With HSE06, we obtain for interstitial Ga near the interface of amorphous SiO$_{2}$ on amorphous InGaZnO$_{4}$ (model 2) (on the a-SiO$_{2}$ side, 2.3 Å from interface 2, bonds to O: 5 at charge +3, 1 at charge +1) (remark: one site in one model; shallow levels aren't counted; its depth differs with its charge) a stable charge across the gap of amorphous InGaZnO4 of 3 e.
With HSE06, we obtain for C_O defect near the interface between amorphous HfO$_{2}$ and the amorphous InGaZnO$_{4}$ beneath it (within non-crystalline InGaZnO$_{4}$, 6.7 Å from interface no. 1) (remark: one site in one model; shallow levels aren't counted; includes a wider rearrangement of the stack) a stable charge across the gap of amorphous InGaZnO4 of 6 e.